Simulation summary

When Mg<sub>3</sub>Ti<sub>5</sub> (Cmmm, no. 65) is calculated with PET-OMAD-S (machine-learned potential), the lowest zone-center optical phonon frequency (negative if imaginary) is 118.8 1/cm.

In the lab, CO2 (solid, Pa-3) at ambient pressure shows a density of 1.6 g/cm³. We ran HSE06+D3 on CO<sub>2</sub> (Pnma, no. 62) (under 1 GPa) and found that its unit-cell parameter b is 5.108 angstrom, its c lattice constant is 3.657 angstrom, its volumetric mass density is 1.762 g/cm^3, its avg. NN distance r<sub>NN</sub> is 1.162 angstrom, its d<sub>min</sub>(O–first shell) is 1.162 angstrom and its longest O–neighbour distance in the first coordination sphere is 1.162 angstrom.

We ran HSE06 on Mn<sub>4</sub>Ta<sub>5</sub>W (P4/mmm, no. 123) and found that its density of electronic states g(E) within roughly 0.2 eV on either side of the Fermi level is 0.348 states/eV per atom.

We ran HSE06 on Al<sub>3</sub>AsSb<sub>2</sub> (Cmcm, no. 63) (uniaxial strain ε = +1.2% along [001]) and found that its density of electronic states g(E) within roughly 0.4 eV on either side of the Fermi level is 0.263 states/eV per atom.